The band of the bend of OH bonded to Si (2 modes per cell) at the reacting site before the step O-H* + SiMe3(NMe2) → O-SiMe3* + HNMe2 on β-Si3N4(0001) with 6.0 OH/nm² and 6.0 NH/nm² (computational cell 1.5 nm² in area) was studied in PBEsol (remark: such values missed their lab check in r2SCAN+rVV10), where its harmonic freq. (intensity-weighted avg.) equals 1039 cm-1.
The etch step (*O)(*Si)(*SiCl)SiCl + HCl(g) → (*O)(*Si)SiCl2 + *SiHCl (HCl breaking the Si-Si dimer bond; O inserted in one of its back bonds) on Si(100)-(2×1):Cl with one Cl per dimer atom (simulation box with 1.18 nm² in-plane area) was studied in r2SCAN+rVV10, where its ZPE correction to E_ads (before reaction) equals 0.02 eV and its ΔZPE of reaction, from isolated reactants to product equals 0.08 eV.
the decomposition of chemisorbed or physisorbed AlCl3 to surface-bound AlCl2 and Cl on Al/Ru-terminated RuAl(110) was studied in RPBE//rev-vdW-DF2 (remark: this method puts whole depositions too far uphill), where its reaction energy E_rxn, non-interacting separate adsorbates equals 0.02 eV.
The reaction W(CO)6* → W(CO)6(g) at the added W atom (originally bonded to 4 W) on W(110) slab with an adatom (periodic surface cell, 1.77 nm² in area) was studied in r2SCAN+rVV10 (remark: not checked against measurements; a state may be metastable), where its etch product desorption energy equals 5.36 eV.
Within r2SCAN, HfSi2 in Cmcm (C49 structure, axes c < a < b, in tension along [001], other stresses relaxed) is found to have a stiffness of the softest long-wavelength acoustic mode at a tensile strain of 10% of 49.5 GPa.
Within PBEsol, Zn diffusion along the symmetric tilt grain boundary of hcp Ru with boundary plane (10-12) and tilt axis [1-210] (remark: the same calculation in r2SCAN missed its lab check) is found to have a migration energy of the Zn–vacancy pair on Ru sites along [1-210] of 2.26 eV and a migration energy of the Zn–vacancy pair on Ru sites along [10-1-1] of 2.64 eV.
Within rev-vdW-DF2, H penetration into Rh(100) (10.4 at./nm² of adsorbed H (6 per simulation cell), weakest-bound atom migrating from the shallower (≤ 2.15 Å) to the deeper (2.15–4.3 Å) subsurface region, most stable site in each, others as surface spectators) (remark: not checked against measurements; the saddle leads to a state with another adatom moved) is found to have an overall activation energy (no ZPE) of 0.35 eV, a barrier zero-point correction ΔZPE of 0.08 eV and a kinetic prefactor (300 °C) of 5.9e+12 s⁻¹.
Ag at the Ru(0001)/bcc Ta(110) coincidence interface (substitutional solute, most open Ru site, 0.76 nm² of interface per solute atom, 6:5 commensurate surface cells, in-plane rotation 19.5°, tantalum strained 0.2% and -1.8%) was studied in r2SCAN (remark: not checked against measurements; an idealized interface, with no sites tried inside the Ta), where its E_seg relative to a substitutional site in bulk Ru (negative if bound) equals -0.61 eV.
Te-doped InGaZnO4 (R3m, 11.1% of In sites substituted, 1.4×10²¹ cm⁻³) (gallium and zinc occupying different crystal layers, neutral dopant superlattice, r2SCAN cell parameters of the undoped host, site symmetry m (Cs), SOC excluded) was studied in LAK on r2SCAN geometries (remark: not checked against measurements; another form is close in energy, and other methods may prefer it), where its rms electron–impurity matrix element times supercell volume at momentum transfer 0.73 Å⁻¹, 1.51 eV from the band edge equals 110 eV Å³.
monolayer Ga2Se2Te in the α-In2Se3 structure with atomic sequence Se–Ga–Te–Ga–Se from bottom to top (in a form with sixfold metals and the middle anion centred (AbCaB), on its own relaxed lattice) was studied in LDA (remark: not checked against measurements; rough, as the gap is nearly or fully closed; the gap closes away from the polar form, so it's sensitive to the k-mesh; the polar form is unstable), where its relative energy (polar phase set to zero) equals -10.53 meV per 5-atom cell.
Within RPBE on rescaled r2SCAN geometries, a free-standing (101) nanofilm (thickness 2.88 nm) of Al3Ti in I4/mmm (D0₂₂ structure, 33 atomic layers, Al-terminated on both faces with the cut 0.87 Å above the next Al layer, 300 K, current along [010]) (remark: not checked against measurements) is found to have a ballistic conductance normalised to width of 16.4 G₀/nm, a specific ballistic conductance Gb/A of 0.435 ×10¹⁵ S/m², a ballistic G/A as a fraction of the bulk value of 0.811 and a fraction of bulk conductivity at the same constant scattering time of 0.674.
Within ωB97M-V/SMD//B3LYP-D4 with 12 explicit outer waters and a learned potential's vibrations, the aqueous conversion of [La(C3H2O4)(OH)(H2O)6] (square antiprismatic, singlet, ligand bound by 1 carboxyl O) to [La(C3H2O4)(OH)(H2O)6] (dodecahedral, singlet, ligand bound by 1 carboxyl O) (ligand, in any protonation state: malonate) (remark: not checked against measurements; unsure by about 10 kJ/mol) is found to have a standard Gibbs energy difference (products − reactants) at 25 °C of 8.0 kJ mol⁻¹.
Within r2SCAN on HSE06 geometries, an osmium dopant on a hafnium site in monoclinic HfO2 (charge +3, spin 1/2, about C1 symmetry, nucleus: O with 1 Os at 1.96 Å and 2 Hf at 2.14 to 2.16 Å, 1.96 Å from the atom with the most spin) (remark: in a test radical the isotropic part was over 25% off the all-electron value) is found to have an a_iso(¹⁷O) of -2.87 MHz and a ¹⁷O anisotropic hfi parameter (A∥ − a)/2 of -5.55 MHz.
Within HSE06 on r2SCAN geometries, an O atom (bonded to 3 Ga; 3.96 Å from the defect) at an O vacancy holding one H (charge +1; as H on metal; the missing O was bonded to 3 Ga; nearest metals Ga at 1.9 Å, Ga at 1.9 Å, Ga at 2.2 Å, Ga at 3.2 Å and Ga at 3.4 Å) in amorphous Ga2O3 (remark: such values missed their lab check; a learned potential made the glass) is found to have a C_Q(¹⁷O) of 5.74 MHz.
Within HSE06 on r2SCAN geometries, a Zn atom (bonded to 5 O; to 4 O without the defect; 3.08 Å from the defect) at an O vacancy with one H 2.6 Å away (charge -1; as H on metal; the missing O was bonded to 1 In and 2 Ga; the metals nearest to the vacant site are Ga at 1.4 Å, In at 1.9 Å, Ga at 2.1 Å, Zn at 3.1 Å and Ga at 3.4 Å) in amorphous In-Ga-Zn oxide (In:Ga:Zn = 1:4:1) (remark: such values missed their lab check; a learned potential made the glass; metals trap two of the electrons, and in HSE06 such forms are almost never as stable as charge +1) is found to have a QCC C_Q for Zn-67 of 15.6 MHz.
Within ωB97X-D3(BJ), gaseous W(CH3)4Br is found to have a dipole moment of 0.44 D.
An interstitial hydrogen atom adjacent to a germanium dopant on a lanthanum site in hexagonal La2O3 in P-3m1 (charge +1, spin 1/2, about Cs symmetry, nucleus: O with 1 H at 0.98 Å and 5 La at 2.58 to 2.85 Å, 3.28 Å from the atom with the most spin) was studied in HSE06 (remark: this charge is never the stable one), where its atomic p spin population ρp (PAW sphere) equals 0.016 electrons.
Within r2SCAN+rVV10, a shorted capacitor of wurtzite Zn0.67Mg0.33O (0001) between Re(0001) electrodes (8 cation planes thick, ordered alloy with zigzag chains of the rarer cation, hcp Re strained to fit the film, single domain, planes counted from the interface that the polarization points away from) (remark: not checked against measurements; an interface reacted) is found to have an out-of-plane polar cation–anion displacement in cation layer 7 of 0.62 Å and an out-of-plane polar cation–anion displacement in cation layer 8 of 0.68 Å.
Within G0W0@ωB97X-D3(BJ)//ωB97X-D3(BJ), gaseous GaMe2(GeH3) (name: (germyl)dimethylgallium) (remark: not checked against measurements) is found to have a binding energy of occupied level 8 counted down from the HOMO, degenerate levels counted once of 25.7 eV.
Within ωB97M-V//ωB97X-D3(BJ), the gas-phase protolysis MoF5 + (CH3)3CNH2 → Mo((CH3)3CNH)F4 + HF is found to have an Eckart tunneling correction factor for the highest transition state at 100 °C of 1, an Eckart tunneling correction factor for the highest transition state at 200 °C of 1, an Eckart tunneling correction factor for the highest transition state at 300 °C of 1 and an Eckart tunneling correction factor for the highest transition state at 400 °C of 1.
Within detailed balance with unit sticking on r2SCAN+rVV10//rev-vdW-DF2, I adatom on Co/Si-terminated CoSi2(110) (remark: the same calculation in rev-vdW-DF2 missed its lab check on binding energies) is found to have a log10 of the desorption rate constant in s⁻¹ at 200 °C of -15.5, a log10 of the desorption rate constant in s⁻¹ at 300 °C of -10.4 and a log10 of the desorption rate constant in s⁻¹ at 400 °C of -6.8.
A Cl atom (in Cl2HHfO; bonded to Hf; accepting an H bond from O; one of 2 alike) of the adsorbed product of the step O-HfCl3* + H2O → O-HfCl2(OH)* + HCl (earlier: HfCl4 binds at O-H and loses Cl as HCl) on hydroxylated monoclinic ZrO2(001), with 7.5 bridging OH per nm² (coverage 0.93 per nm²) was studied in HSE06 ΔSCF on r2SCAN+rVV10 geometries (remark: not checked against measurements; the product may have lower forms), where its Cl 2p3/2 core-electron binding energy shift (ΔCEBE) relative to Cl bound to Hf in an isolated HfCl4 molecule equals -2.86 eV.
Within r2SCAN, Al on Si's site next to interstitial H in ZrSiO4 in I41/amd (charge 0, C1 symmetry, atom: the defect's H, with 1 O and 1 Zr as neighbours) is found to have an O-H-Zr angle of 62 °, a H···A distance (A = nearest acceptor faced by O–H, here O) of 1.95 Å, a donor–acceptor distance d(O···O) for the closest acceptor faced by O–H of 2.92 Å and a θ(O-H...O) to the closest acceptor in front of the O-H bond of 167 °.
An interstitial hydrogen atom adjacent to a vacant gallium site in GaP (charge q = 0, electron spin 1, symmetry ≈ C_3v) was studied in DD-PBE0 on HSE06 geometries (remark: such values missed their lab check; not corrected for spin contamination), where its spin-spin contribution to the zero-field splitting D equals 662 MHz and its magnitude of the zero-field splitting parameter E (spin-spin contribution only) equals 0.00 MHz.